1. Fe$_{2}$CoSi$_{3}$ (space group Cmmm): r2SCAN meta-GGA largest atomic moment 0.81 μB, magnetisation 0.00 T, size of the spin polarisation at Fermi level 0.00 %, lead of parallel spins over the best other order -7 meV per magnetic atom